At the HSE06 on r2SCAN geometries level, a Zn atom (bonded to 4 O at 1.92 to 2.02 Å) in a-InGaZnO4 model prepared by cooling at 3 K/ps (undefected host, quenched structure no. 3) (remark: such values missed their lab check; a learned potential made the glass) shows a C_Q (e²qQ/h) of ⁶⁷Zn of 25.9 MHz.